First-principles data

1. AlZn₃Ba₃ (space group C2/m, monoclinic): DFT (r2SCAN) calculated bandgap energy 0.00 eV
2. Ag₄La₂Ca₃ (space group P3̄m1, trigonal): DFT (r2SCAN) volume per atom 27.8 Å³ per atom
3. Np₃TlK₄O₁₂ (space group Im3̄m, cubic): hybrid DFT (HSE06) calculated bandgap energy 0.31 eV
4. Pd₉ScLa₂ (space group P4/mmm, tetragonal): DFT (r2SCAN) shear modulus 49.3 GPa, Young's modulus E 131 GPa, ν 0.33, mass per unit volume 10.1 g/cm³, bulk modulus 129 GPa, universal elastic anisotropy (A_U) 0.10
5. double perovskite BiLuSr₂O₆: DFT (r2SCAN) B/G ratio 1.85, longitudinal sound velocity 5.57 km/s, transverse elastic wave velocity v_t 3.12 km/s, average sound velocity 3.48 km/s, characteristic Debye temperature Θ 424 K, minimum lattice thermal conductivity 1.1 W/mK
6. double perovskite Ca₂NaIO₆: r2SCAN with spin–orbit coupling hole-band spin splitting 0.00 meV, α (VB spin splitting) 0.00 eV Å, conduction-band spin splitting 0.00 meV, spin-splitting coefficient α for conduction electrons 0.00 eV Å
7. AlMnV (space group I4mm, tetragonal): DFT (r2SCAN) electron occupation of the 3d subshell per vanadium atom 4.0, centroid of the occupied V 3d PDOS (E_F = 0) -1.73 eV, electron occupation of the 3d subshell per manganese atom 5.8, centroid of the occupied Mn 3d PDOS (E_F = 0) -2.53 eV, electron occupation of the 3p subshell per aluminum atom 2.6, centroid of the occupied Al 3p PDOS (E_F = 0) -3.27 eV
8. Tl4Sm3DyS8 (space group R-3m): r2SCAN+rVV10 nearest-neighbour bond length d(Dy–S) 2.76 Å, nearest-neighbour bond length d(Sm–S) 2.80 Å, nearest-neighbour bond length d(Tl–S) 3.21 Å
9. Y3Ga3Cr2O12 (space group Ia-3d): r2SCAN+U B/G ratio 1.99, longitudinal sound velocity 7.30 km/s, transverse elastic wave velocity v_t 4.01 km/s, average sound velocity 4.47 km/s, characteristic Debye temperature Θ 588 K, minimum lattice thermal conductivity 1.7 W/mK
10. MgBi₄S₇ (space group Cm, monoclinic): r2SCAN+rVV10 ∂E_g/∂p -37.1 meV/GPa, calculated ∂E_g/∂(ln V) 1.40 eV, calculated a_V (lowest direct gap) 1.40 eV, bulk modulus 37.8 GPa
11. MgMn6Ge6 (space group Immm): DFT (r2SCAN) plasma energy ħω_p 1.81 eV, Fermi velocity v_F (rms) 2.36 ×10⁵ m/s, ρ_0 × λ 40.1 ×10⁻¹⁶ Ω m², minimum plasma energy ħω_p 1.02 eV, largest principal plasma frequency 2.46 eV, ρλ product along the best axis 23.8 ×10⁻¹⁶ Ω m²
12. Zn₃Co₃As₄O₁₆ (space group P2₁/c, monoclinic): r2SCAN+U electron effective mass along b 0.39 m_0, effective mass of electrons at an angle of 11° to the crystallographic a axis 0.40 m_0, electron effective mass in a direction tilted 11 degrees from the perpendicular to the ab plane 0.41 m_0
13. Ca2IrGe2 (space group P4/mbm): DFT (r2SCAN) imaginary part of the interband dielectric function at 0.5 eV 9.5, imaginary part of the interband dielectric function at 0.75 eV 8.0, imaginary part of the interband dielectric function at 1 eV 19, imaginary part of the interband dielectric function at 1.25 eV 19, imaginary part of the interband dielectric function at 1.5 eV 13, imaginary part of the interband dielectric function at 2 eV 16
14. Ba3SiF (space group C2/m): r2SCAN+rVV10 elastic stiffness constant C11 21.9 GPa, elastic stiffness constant C12 11.5 GPa, elastic stiffness constant C13 9.2 GPa, elastic stiffness constant C22 47.7 GPa, elastic stiffness constant C23 12.4 GPa, elastic stiffness constant C33 32.6 GPa
15. Cu₄RhZr (space group F4̄3m, cubic): DFT (r2SCAN) unscreened plasma energy of the conduction electrons 3.71 eV, lowest volume plasmon energy E_p 14.11 eV, solar absorptivity of the opaque material 40 %, visible light transmission (VLT) through a 10 nm film 15 %, mean imaginary dielectric constant ε₂ due to interband transitions at wavelengths of 800 to 2500 nm 42
16. Co₆ScGe₆ (space group P6̄2m, hexagonal): DFT (r2SCAN) EFG tensor eigenvalue V_zz for Sc -2.01 ×10²¹ V/m², scandium electric field gradient (EFG) asymmetry parameter 0.01, magnitude of e²qQ/h at the Sc site 10.7 MHz, highest-frequency Sc NQR line 2.30 MHz, EFG tensor eigenvalue V_zz for Co 1.38 ×10²¹ V/m², cobalt electric field gradient (EFG) asymmetry parameter 0.32